DFT results

Task: estimate the r²SCAN result for an O atom (bonded to 2 Ga and 1 Zn; 2.98 Å from the defect) at an O vacancy (charge 0; the missing O was bonded to 2 In and 1 Ga; nearest metals Ga at 1.4 Å, In at 1.7 Å, In at 2.3 Å, Ga at 3.3 Å and Zn at 3.8 Å) in amorphous InGaZnO4 of low density (4.75 g/cm³) (remark: not checked against measurements; a learned potential made the glass; with the core hole its sign may differ).
Answer: initial-state contribution to the O 1s binding energy shift from the average over O atoms in the defect-free film 0.12 eV and defect-induced initial-state shift in the O 1s binding energy of the same atom -0.10 eV